DFT results

DFT-r2SCAN gives orthorhombic NbTcO4 (Pbcn) a density of 6.49 g/cm³, a cohesive energy per atom of 6.28 eV atom⁻¹ and a DOS at EF of 0.062 per eV per atom.

DFT-r2SCAN gives tetragonal Ni5Ir10Au3 (P4/mmm) a density of 18.80 g/cm³, a formation energy with respect to competing phases of 54 meV atom⁻¹, a cohesive energy per atom of 5.78 eV atom⁻¹ and a DOS at EF of 0.86 per eV per atom.

DFT-r2SCAN gives delafossite LaCuO2 (R-3m) a density of 5.38 g/cm³, a formation energy with respect to competing phases of 19 meV atom⁻¹ and a cohesive energy per atom of 5.87 eV atom⁻¹.

DFT-PBEsol predicts that CaAgP (P63/mmc) has a density of 4.91 g/cm³ and a formation energy with respect to competing phases of 36 meV atom⁻¹.

DFT-r2SCAN predicts that cubic Li3SeF (Pm-3m) has a density of 3.17 g/cm³, a formation energy with respect to competing phases of 62 meV atom⁻¹ and a cohesive energy per atom of 3.69 eV atom⁻¹.

r2SCAN+rVV10 gives Na2Cd (P63/mmc) a density of 3.08 g/cm³, a formation energy with respect to competing phases of 104 meV atom⁻¹, a cohesive energy per atom of 1.15 eV atom⁻¹ and a DOS at EF of 0.39 per eV per atom.

DFT-r2SCAN gives triclinic In4Sn3Ta3S20 (P1) a density of 4.58 g/cm³, a formation energy with respect to competing phases of 96 meV atom⁻¹, a cohesive energy per atom of 4.09 eV atom⁻¹ and a DOS at EF of 0.53 per eV per atom.

DFT-r2SCAN predicts that NaHf2N3 (P63/mmc) has a density of 8.97 g/cm³, a formation energy with respect to competing phases of 93 meV atom⁻¹ and a cohesive energy per atom of 6.27 eV atom⁻¹.